Simulation summary

Task: estimate the DD-PBE0 on HSE06 geometries result for the H-vacancy pair (H_i–Vac_O) in tetragonal hafnium silicate (HfSiO4) (I4_1/amd, No. 141) (charge -2, spin 1/2, about C1 symmetry, nucleus: H with 2 Hf at 1.86 to 2.02 Å, 1 Si at 2.01 Å and 1 O at 2.11 Å, part of the defect, 1.86 Å from the atom with the most spin).
Answer: A_iso(¹H) -11.2 MHz, ¹H anisotropic hyperfine constant b (A∥ = a + 2b) -5.98 MHz and atomic spin population (Voronoi partitioning) 0.123 electrons

Q: What does DD-PBE0 on HSE06 geometries give for the H-H pair (H_i–H_i) in ferroelectric orthorhombic hafnium oxide (charge +1, spin 1/2, about C1 symmetry, nucleus: H with 1 O at 1.04 Å and 2 Hf at 2.30 to 2.50 Å, part of the defect and with the most spin) (remark: this charge is never the stable one; the electron may be partly the host's own)?
A: The A_iso(¹H) is 47.2 MHz, the ¹H anisotropic hyperfine constant b (A∥ = a + 2b) is 21.4 MHz and the atomic spin population (Voronoi partitioning) is 0.272 electrons.